DFT results

Task: estimate the DFT-HSE06 result for an in-plane C_S–C_S neighbour pair in unsupported monolayer 2H-WS₂ (remark: a lower bound, as the guest's own compounds aren't counted; not checked against measurements).
Answer: formation energy in the neutral charge state in the W-rich limit, with C referenced to graphite 5.13 eV and formation energy in the neutral charge state in the S-rich limit, with C referenced to graphite 7.87 eV